Calculated properties

| formula | space group | theory | result |
|---|---|---|---|
| C<sub>3</sub>H<sub>6</sub>N<sub>4</sub>O<sub>5</sub> | P2<sub>1</sub>/c, No. 14 | r2SCAN+rVV10 | Bader volume averaged over C sites 6.6 Å³; Bader volume averaged over H sites 5.0 Å³; Bader volume averaged over O sites 15.0 Å³; Bader volume averaged over N sites 8.1 Å³ |
| Ti6AuSb2 | P-62m | r2SCAN meta-GGA | Bader volume averaged over Ti sites 12.9 Å³; Bader volume averaged over Au sites 28.1 Å³; Bader volume averaged over Sb sites 30.0 Å³ |
| Au2 Bi1 In1 | Pm, No. 6 | r2SCAN meta-GGA | Bader volume averaged over Au sites 23.9 Å³; Bader volume averaged over In sites 20.4 Å³; Bader volume averaged over Bi sites 24.2 Å³ |
| O3 Pb1 Rb2 | Pnma, No. 62 | r2SCAN meta-GGA | Bader volume averaged over Rb sites 26.0 Å³; Bader volume averaged over Pb sites 17.0 Å³; Bader volume averaged over O sites 17.7 Å³ |